## L12 Ni3Cr (space group Pm-3m), uniaxial [001] strain of -1%
AM05+SOC results
DOS within ~0.2 eV of EF: 1.196 states/eV per atom
maximum site-projected spin moment: 2.121 μ_B
largest absolute orbital contribution to an atom's magnetic moment: 0.012 μ_B

## AgCNTe (space group Cm)
HSE06 results
theoretical bandgap: 2.66 eV

## L12 Pt3Ti (space group Pm-3m), 8 GPa
r²SCAN results
remark: without LO-TO splitting
highest optical phonon frequency at Γ: 188 cm⁻¹

## ZnZrHfMg (space group P4mm)
PET-OMat-S (machine-learned potential) results
remark: without LO-TO splitting
highest optical phonon frequency at Γ: 221 cm⁻¹

## CaSr2B2O6 (space group C2/m)
PBEsol results
mean electronic dielectric constant ε∞: 3.287
polarization-averaged long-wavelength refractive index: 1.813

## Pt2Ti2GeSi (space group P-4m2), +2.4% biaxial strain parallel to (001)
SevenNet-l3i5 (machine-learned potential) results
V/N: 17.8 Å3/atom

## InTlRb2Br4 (space group P2/m), in the unit cell of K2TlInBr4
HISS+SOC results
theoretical bandgap: 3.49 eV

## alpha-GeTe (space group R3m), +0.75% shear deformation between [0001] and [1-100]
optB88-vdW results
min. optical phonon freq. at Γ (imag. as negative): 96.74 cm⁻¹

## γ-InSe
M05 results
theoretical direct band gap: 2.014 eV
expt.: smallest direct gap = 1.35 eV (rhombohedral)

## Mg2SiGeO6 (space group C2/m)
HSE06 results
theoretical bandgap: 5.64 eV

## Al3P2As (space group I-4m2), +0.5% biaxial strain in the (001) plane
PBEsol results
energy relative to the unstrained structure: 0.373 meV atom⁻¹
mean in-plane stress (negative in compression): 0.588 GPa

## AlGa3InSb5 (space group R3m), -2% biaxial strain parallel to (0001)
PET-OMat-S (machine-learned potential) results
min. optical phonon freq. at Γ (imag. as negative): 28.64 cm⁻¹

## AlPtY (space group P-62m)
HSE06 results
incompressibility: 116 GPa

## BiSr4TeSBr (space group I-4m2)
HSE06 results
theoretical bandgap: 1.65 eV

## SbInO3 (space group Pna2_1)
r²SCAN results
heat of formation: -1.53 eV atom⁻¹

## ScInN2 (space group P-4m2), -0.75% uniaxial strain along [001]
sX-LDA results
theoretical direct band gap: 2.487 eV